{"formula": "Fe5 Rh1 (100)", "sg": "C2/m", "case": "slab thickness = 12.9 Å", "xc": "r2SCAN+rVV10", "net magnetic moment μ [μB/atom]": 2.58}